Computed values

The neutral v_Pt defect (site 2 of 2) in monoclinic Pt6PdNi8 (C2/m) (relative to the pure elements, supercell of 30 atoms) was studied in PBEsol, where its formation enthalpy equals 1.65 eV.
A neutral Ag-on-Al antisite (12-fold site) in YAg4Al8 (C2/m) (26-atom cell, from the pure elements) was studied in MS2 (remark: doubtful: it includes the strain energy of another functional's geometry), where its formation enthalpy equals -0.47 eV.
The neutral v_Ti defect in orthorhombic TiMoPd6 (Pmm2) (relative to the pure elements, supercell of 32 atoms) was studied in r²SCAN+SOC (remark: doubtful: it includes the strain energy of another functional's geometry), where its formation enthalpy equals 3.49 eV.
Within r²SCAN, the neutral Al_P defect in trigonal InAl2PSb2 (P3m1) (relative to the pure elements, supercell of 54 atoms) is found to have a formation enthalpy of 2.20 eV.
Within PET-OMAD-S (machine-learned potential), the neutral v_Al defect in monoclinic Hf5AlSn2 (C2/c) (relative to the pure elements, supercell of 32 atoms) is found to have a formation enthalpy of 2.96 eV.
The neutral In_i defect in hexagonal Mo3InS3 (P6_3/m) (relative to the pure elements, supercell of 28 atoms) was studied in HSE06 (remark: doubtful: it includes the strain energy of another functional's geometry), where its formation enthalpy equals 1.06 eV.
A neutral Ca vacancy in CaZnIn (Pnma) (24-atom cell, from the pure elements) was studied in MACE-MPA-0 (machine-learned potential), where its formation enthalpy equals 2.10 eV.
The neutral v_O defect (site 3 of 6) in triclinic CsP2H3O6 (P-1) (relative to the pure elements, supercell of 24 atoms) was studied in HSE06, where its formation enthalpy equals 4.18 eV.
The neutral Se_Sn defect in tetragonal YSnSe2O (P4/nmm) (relative to the pure elements, supercell of 30 atoms) was studied in r²SCAN+D3(BJ)+SOC (remark: doubtful: it includes the strain energy of another functional's geometry), where its formation enthalpy equals 1.57 eV.
A neutral Pt vacancy (site 4 of 4) in Mn2Pt9Sn (P4/mmm) (24-atom cell, from the pure elements) was studied in r²SCAN-L (remark: doubtful: it includes the strain energy of another functional's geometry), where its formation enthalpy equals 0.72 eV.
The neutral v_C defect (site 3 of 3) in trigonal Zr2CN (P3m1) (relative to the pure elements, supercell of 36 atoms) was studied in PBEsol, where its formation enthalpy equals 1.25 eV.
The neutral N_i defect in monoclinic Y2Pt8P (Cm) (relative to the pure elements, supercell of 33 atoms) was studied in SCAN+rVV10 (remark: doubtful: it includes the strain energy of another functional's geometry), where its formation enthalpy equals 1.14 eV.
Within r²SCAN+rVV10, the neutral v_As defect (site 5 of 5) in monoclinic In4GaAs5 (Cm) (relative to the pure elements, supercell of 30 atoms) (remark: doubtful: it includes the strain energy of another functional's geometry) is found to have a formation enthalpy of 2.69 eV.
The neutral Xe_i defect in rhombohedral CsCaN3O6 (R3) (relative to the pure elements, supercell of 44 atoms) was studied in revTPSS (remark: doubtful: it includes the strain energy of another functional's geometry), where its formation enthalpy equals 2.91 eV.
A neutral Al-on-As antisite (site 1 of 5) in Ga3Al3NAs5 (Pm) (24-atom cell, from the pure elements) was studied in HSE06 (remark: doubtful: it includes the strain energy of another functional's geometry), where its formation enthalpy equals 3.54 eV.
Within LDA, the neutral Ti_Co defect in tetragonal Ti2Co (I4/mcm) (24-atom host supercell, Co-rich regime) (remark: doubtful: it includes the strain energy of another functional's geometry) is found to have a formation enthalpy of 1.89 eV.